DFT results

When a neutral sulfur vacancy in BCu2InS4 in I-4 is calculated with r²SCANh, the change in total supercell magnetisation on introducing a vacancy is 0.00 Bohr magnetons.
When the (110) surface plane of niobium telluride (Nb7Te6) in P-1 is calculated with RPBE, the adsorption energy of intact N2 (RPBE) is -0.36 eV.